Computed values

vdW-DF2 gives Nb5W4Mo (110) [P4/mmm, #123] (slab thickness = 6.8 Å) a work function Φ of 4.85 eV.
PBEsol gives LaYPS (11-20) [R3m, #160] (slab thickness = 10.1 Å) a work function Φ of 2.82 eV.
optB88-vdW gives TaNbAu2 (010) [Cmm2, #35] (slab thickness = 4.2 Å) a work function Φ of 4.45 eV.
HSE12s predicts that Y3RhPd2In2Sn (010) [Amm2, #38] (slab thickness = 19.7 Å) has a work function Φ of 3.52 eV.
PBEsol gives NiAuSn6 (11-20) [R-3, #148] (slab thickness = 12.7 Å) a work function Φ of 4.25 eV.
HSE06 gives a (100) thin film of Fe2Pt2Ni5 (roughly 12 angstroms thick, using the ordered phase's crystallographic axes, outermost nickel atoms replaced by manganese) a work function Φ of 4.47 eV.
HSE12s predicts that the (010) surface of Pd3CuZn [Cmcm] (8.3 Å film) has a work function Φ of 4.89 eV.
HSE06 gives MnNi5 (10-10) [P-62m, #189] (slab thickness = 14.8 Å) (remark: doubtful) a work function Φ of 4.01 eV.
HISS gives Cr2Al (10-10) [P-3m1, #164] (slab thickness = 3.5 Å) (remark: doubtful) a work function Φ of 3.81 eV.
r2SCAN gives Pt4Cu3Al3 (11-20) [P3m1, #156] (slab thickness = 4.2 Å) a work function Φ of 4.84 eV.
PBEsol predicts that Zr2N (10-10) [P-3m1, #164] (slab thickness = 14.1 Å) has a work function Φ of 3.12 eV.
r2SCAN+SOC predicts that the (001) surface of RbIF [I4/mmm] (10.3 Å film) has a work function Φ of 6.69 eV.
v2-sregTM predicts that YbPt2B (11-20) [P6_222, #180] (slab thickness = 3.6 Å) (remark: doubtful) has a work function Φ of 3.74 eV.
HISS gives NiCu2Al2 (010) [Cm, #8] (slab thickness = 3.5 Å) a work function Φ of 4.23 eV.
HSE12 predicts that TiAgAl2 (100) [I-4m2, #119] (slab thickness = 7.8 Å) has a work function Φ of 4.17 eV.
r2SCAN gives VFeGa (110) [I4mm, #107] (slab thickness = 6.0 Å) a work function Φ of 4.74 eV.